First-principles data

Q: What does r²SCAN+rVV10 give for the reaction Si-H* + CoCp(CO)2 → Si-Co(CO)2* + CpH (ligand exchange on a hydrogen-ended surface) on Si(100)-(2×1)-H with singly H-terminated dimer atoms (1.18 nm² cell)?
A: The length of the new Co-Si bond in the product is 2.25 Å.